In3GaSe3S (P3m1) by PBE+D3(BJ) => elastic stiffness constant C13 12.82 GPa, elastic stiffness constant C33 34.59 GPa, elastic stiffness constant C44 9.96 GPa
orthorhombic ZrNbZn2 (#38) by r2SCAN meta-GGA => DOS within ~0.2 eV of EF 0.940 states/eV per atom, mean magnitude of the group velocity on the Fermi surface 3.190 10⁵ m/s